DFT results

formula	symmetry	experimental value	functional	remark	result
tetragonal Mn₆Ru₂Zn	I4/mmm	-	DFT-r2SCAN	-	magnetic moment per atom 0.00 μB per atom
orthorhombic HfOsGe	Ima2	-	DFT-r2SCAN	-	mean atomic volume 16.2 Å³/atom
rhombohedral Ni₂VReO₆	R3	-	DFT-r2SCAN	-	mass density 7.43 g cm⁻³; E_compound − E_competing phases 72 meV/atom; cohesive energy 5.56 eV/atom; total DOS at the Fermi energy 0.10 per eV per atom
rhombohedral CeNi₃Cd₂	R3m	-	DFT-r2SCAN	the magnetic order is undecided	magnetic moment per atom 0.00 μB per atom
hexagonal La₂Au	P6̄2m	-	DFT-r2SCAN	-	formation energy per atom -0.54 eV/atom
PrOs4Si2	Cmmm	-	DFT-PBE	-	formation energy per atom -0.45 eV/atom
matlockite (PbClF)	P4/nmm	-	r²SCAN+rVV10	-	magnetic moment per atom 0.00 μB per atom
Cs4NiOF4	I4/mmm	-	r²SCAN+U	-	mass density 4.92 g cm⁻³
YBiCr2O8	F222	-	r²SCAN+U fit to orders, Monte Carlo	-	Curie temperature T_C by total-energy mapping 59 K
Ca4PtAu2Cd	P4/mmm	-	DFT-r2SCAN	-	magnetic moment per atom 0.00 μB per atom
La2Eu2C2Cl5	Immm	-	r²SCAN+rVV10	-	formation energy per atom -2.01 eV/atom
orthorhombic Nb(BF₄)F₄	Imm2	-	DFT-r2SCAN	-	mass density 3.05 g cm⁻³; E_compound − E_competing phases 35 meV/atom; cohesive energy 5.13 eV/atom
cubic AgBiSe₂ (silver bismuth diselenide)	Fd3̄m	AgBiSe2 (P-3m1): formation enthalpy = -94.1 kJ/mol, or -0.244 eV/atom (298 K, EMF)	r²SCAN+rVV10	-	formation energy per atom -0.33 eV/atom
hexagonal Pb₁₀Si₆O₂₁Cl₂	P6₃/m	-	r²SCAN+rVV10	-	mass density 7.17 g cm⁻³; E_compound − E_competing phases 12 meV/atom; cohesive energy 5.30 eV/atom
monoclinic RbGaS₃	P2₁/c	-	DFT-r2SCAN	-	mean atomic volume 28.3 Å³/atom
YCo2H4	I41/a	-	DFT-r2SCAN	-	calculated band-gap energy 0.00 eV
Rb2PtI4	P4/mmm	-	DFT-HSE06	-	formation energy per atom -1.09 eV/atom
cubic CsMnN₂	Fd3̄m	-	r²SCAN+rVV10	-	magnetic moment per atom 0.00 μB per atom
monoclinic Cs₂CuTaSe₄	C2	-	DFT-HSE06	-	calculated E_g^dir 2.98 eV; mass density 4.88 g cm⁻³
trigonal TlBaBO₃	P3̄m1	-	DFT-HSE06	-	calculated E_g^dir 3.83 eV
monoclinic NaLiTiO₃	C2/m	-	DFT-HSE06	-	mean atomic volume 9.9 Å³/atom
monoclinic MgF₂·5H₂O	C2/c	-	r²SCAN+D3	-	calculated band-gap energy 6.46 eV
tetragonal NaV₂Se₂F	I4mm	-	a study of an altermagnet's splitting in HSE06 (with r²SCAN's k-mesh correction)	-	HSE06 mean altermagnetic band splitting 0.172 eV
monoclinic NaGeO(AsO₄)	C2/c	-	the RPA on the volume (on PBEsol's orbitals)	-	volume in the random-phase approximation 11.05 Å³/atom